Calculated properties

* 2H-MoS<sub>2</sub> (space group P6<sub>3</sub>/mmc, #194): derived from perturbation theory for the dielectric response (r2SCAN) largest principal refractive index 3.84, mean Born charge of Mo -0.70 e
* Br<sub>2</sub>GeI<sub>2</sub>Rb<sub>2</sub> (space group I4/mmm, #139): r2SCAN+rVV10 net moment 0.00 μB/atom
* Ag<sub>2</sub>Mo<sub>3</sub>O<sub>12</sub>Se (space group P2<sub>1</sub>/c, #14): r²SCAN density 5.11 g/cm³, energy above competing phases 4 meV/atom, cohesive energy 4.85 eV/atom
* AcBa<sub>2</sub>Nb<sub>7</sub>O<sub>17</sub> (space group P2/m, #10), wavelength: 555, thickness: 200: r²SCAN least plasma energy over polarisations 0.62 eV, ratio of the second-greatest to the greatest of the three principal plasma energies 0.36, reflectance at 555 nm 18 %, lightness L* 49, redness a* 3, yellowness b* 9